| Crystal | Symmetry | System | Functional | Calculated electronic band gap [eV] |
|---|---|---|---|---|
| LiCl | - | thin film exposing the (110) face, ~12 Å thick, outermost Li replaced by Cu | LDA | 2.4 |
| LaNiGa₃(100) slab | #119 | 6.3 Å thin film | r²SCAN | 0.0 |